DFT results

Crystal & Symmetry & System & Functional & Remark & Result \\
\hline
quartz (silica) & P3$_2$21 & substitutional gold impurity at the silicon site & DD-RSH-CAM & this charge state isn't settled & shortest Au–O separation, defect charge +3 1.86 Å; distance of the Au atom from the lattice site, charge +3 1.69 Å; shortest Au–O separation, defect charge +2 1.88 Å; distance of the Au atom from the lattice site, charge +2 1.69 Å; shortest Au–O separation, defect charge 0 1.89 Å; distance of the Au atom from the lattice site, charge 0 0.20 Å \\
monoclinic zirconia & P2$_1$/c & substitutional gold impurity at the zirconium site & DD-RSH-CAM & - & shortest Au–O separation, defect charge +1 1.93 Å; distance of the Au atom from the lattice site, charge +1 0.30 Å; shortest Au–O separation, defect charge -1 1.94 Å; distance of the Au atom from the lattice site, charge -1 0.80 Å; shortest Au–O separation, defect charge -2 2.06 Å; distance of the Au atom from the lattice site, charge -2 0.69 Å \\
sinoite (disilicon dinitride oxide) & - & substitutional gold impurity at the silicon site & r2SCAN & - & shortest Au–O separation, defect charge +2 1.95 Å; distance of the Au atom from the lattice site, charge +2 0.37 Å; shortest Au–N separation, defect charge 0 1.97 Å; distance of the Au atom from the lattice site, charge 0 0.46 Å; shortest Au–N separation, defect charge -1 1.97 Å; distance of the Au atom from the lattice site, charge -1 0.50 Å \\
triclinic ordered Hf$_{0.5}$Zr$_{0.5}$O$_2$ & P$\bar{1}$ & substitutional gold impurity at the hafnium site, an ordered alloy & r2SCAN & - & shortest Au–O separation, defect charge -2 2.06 Å; distance of the Au atom from the lattice site, charge -2 0.70 Å; shortest Au–O separation, defect charge -3 1.99 Å; distance of the Au atom from the lattice site, charge -3 1.23 Å \\
tetragonal zinc orthostannate & P4$_1$22 & substitutional gold impurity at the tin site & DD-RSH-CAM & this charge state isn't settled & shortest Au–O separation, defect charge -2 2.14 Å; distance of the Au atom from the lattice site, charge -2 0.03 Å \\
α-SnO & P4/nmm & Au on Sn's site & r2SCAN+rVV10 & - & shortest Au–O separation, defect charge -1 2.89 Å; distance of the Au atom from the lattice site, charge -1 0.87 Å; shortest Au–O separation, defect charge -2 2.97 Å; distance of the Au atom from the lattice site, charge -2 0.90 Å \\
periclase (magnesium oxide) & - & substitutional gold impurity at the magnesium site & DD-RSH-CAM & - & shortest Au–O separation, defect charge 0 2.18 Å; distance of the Au atom from the lattice site, charge 0 0.00 Å; shortest Au–O separation, defect charge -1 2.33 Å; distance of the Au atom from the lattice site, charge -1 0.01 Å; shortest Au–O separation, defect charge -2 2.41 Å; distance of the Au atom from the lattice site, charge -2 0.01 Å \\
monoclinic hafnium oxide & - & substitutional gold impurity at the hafnium site & HSE06 & - & shortest Au–O separation, defect charge +1 1.94 Å; distance of the Au atom from the lattice site, charge +1 0.28 Å; shortest Au–O separation, defect charge -1 1.93 Å; distance of the Au atom from the lattice site, charge -1 0.77 Å; shortest Au–O separation, defect charge -2 2.04 Å; distance of the Au atom from the lattice site, charge -2 0.70 Å \\
tetragonal rutile tin dioxide & - & substitutional gold impurity at the tin site & DD-RSH-CAM & - & shortest Au–O separation, defect charge +1 1.99 Å; distance of the Au atom from the lattice site, charge +1 0.00 Å; shortest Au–O separation, defect charge 0 2.01 Å; distance of the Au atom from the lattice site, charge 0 0.00 Å; shortest Au–O separation, defect charge -1 2.14 Å; distance of the Au atom from the lattice site, charge -1 0.00 Å \\
ZnInGaO4 & R3m & interstitial Au & DD-RSH-CAM & this charge state isn't settled & shortest Au–O separation, defect charge +1 1.95 Å \\
alpha-Ga2O3 & R-3c & Au on Ga's site & DD-RSH-CAM & - & shortest Au–O separation, defect charge -1 2.08 Å; distance of the Au atom from the lattice site, charge -1 0.17 Å; shortest Au–O separation, defect charge -2 2.13 Å; distance of the Au atom from the lattice site, charge -2 0.67 Å \\
sapphire (alumina) & - & substitutional gold impurity at the aluminum site & HSE06 & this charge state isn't settled & shortest Au–O separation, defect charge +2 1.96 Å; distance of the Au atom from the lattice site, charge +2 0.09 Å; shortest Au–O separation, defect charge +1 1.97 Å; distance of the Au atom from the lattice site, charge +1 0.03 Å; shortest Au–O separation, defect charge 0 2.05 Å; distance of the Au atom from the lattice site, charge 0 0.06 Å \\